Computed values

Within LAK ΔSCF on r2SCAN geometries, an In atom (with a share of the trapped electrons; neighbours O at 2.20, 2.20, 2.21 and 2.29 Å; nearest metal Zn at 2.64 Å; 1.67 Å from the defect) at an O vacancy (charge 0; the missing O was bonded to 1 In, 1 Ga and 2 Zn; nearest metals In at 1.7 Å, Zn at 1.9 Å, Zn at 2.1 Å, Ga at 2.6 Å and In at 3.3 Å) in amorphous InGaZnO4 (remark: not checked against measurements; a learned potential made the glass) is found to have a core-level In 3d binding-energy shift (relative to its element's mean in the defect-free film) of -0.65 eV.